At the r²SCAN level, Ni4MgCaH4 (space group Pmn21, no. 31) shows a net magnetization of 0.00 μB/atom.

According to HSE, ordered Sr0.5Ca0.5CuP (space group P-3m1, no. 164) has a net magnetization of 0.00 μB/atom.

According to r2SCAN+U, SrNiSi2O6 (space group C2/c) has a net magnetization of 0.00 μB/atom.

At the r²SCAN level, Al2K2Sb2O7 (space group P-3m1, no. 164) shows a net magnetization of 0.00 μB/atom.

According to r²SCAN, TeO2 (tellurium(IV) oxide) (space group Ia-3, no. 206) has a net magnetization of 0.00 μB/atom.

At the r2SCAN+rVV10 level, Pt3K4Sb2 (space group P-3m1, no. 164) shows a net magnetization of 0.00 μB/atom.

At the GGA-PBE level, Co6Nb4Ti3 (space group R-3m, no. 166) shows a net magnetization of 0.00 μB/atom.

At the HSE level, BaNd2PtO5 (space group P4/mbm) (remark: 4f moments left out) shows a net magnetization of 0.00 μB/atom.

According to GGA-PBE, Li2SnF6 (lithium hexafluorostannate) (space group P-31m, no. 162) has a net magnetization of 0.00 μB/atom.

According to HSE, TiFeCu2S4 (space group P-4m2, no. 115) has a net magnetization of 0.00 μB/atom.

At the r2SCAN+rVV10 level, LaPdSb (space group F-43m) shows a net magnetization of 0.00 μB/atom.

At the r2SCAN+rVV10 level, HgAgSCl (space group Pmma, no. 51) shows a net magnetization of 0.00 μB/atom.

According to r²SCAN, CoMo2B2 (space group Immm, no. 71) has a net magnetization of 0.00 μB/atom.

At the GGA-PBE level, YCeS2 (space group R-3m, no. 166) shows a net magnetization of 0.00 μB/atom.

According to GGA-PBE, AlKSeS (space group Pna21, no. 33) has a net magnetization of 0.00 μB/atom.

At the GGA-PBE level, KLuF4 (potassium lutetium tetrafluoride) (space group I41/a, no. 88) shows a net magnetization of 0.00 μB/atom.

According to r²SCAN, Dy2O3 (dysprosium sesquioxide) (space group R-3c, no. 167) (remark: 4f moments left out) has a net magnetization of 0.00 μB/atom.

According to r2SCAN+rVV10, ordered Mg2.5Cd0.5AsP (space group P3m1, no. 156) has a net magnetization of 0.00 μB/atom.

At the r²SCAN level, ZrLi3N2 (space group P-3m1, no. 164) shows a net magnetization of 0.00 μB/atom.

According to r²SCAN, ScTa3BeC4 (space group P3m1) has a net magnetization of 0.00 μB/atom.

At the r²SCAN level, Cr2LuNaO8 (space group I-4, no. 82) shows a net magnetization of 0.00 μB/atom.

According to GGA-PBE, LaBr2 (lanthanum(II) bromide) (space group I4/mmm, no. 139) has a net magnetization of 0.00 μB/atom.

According to GGA-PBE, WScBa2O6 (space group Fm-3m, no. 225) has a net magnetization of 0.00 μB/atom.

According to r²SCAN, Ni3Mn5Zr4 (space group Amm2, no. 38) has a net magnetization of 0.62 μB/atom.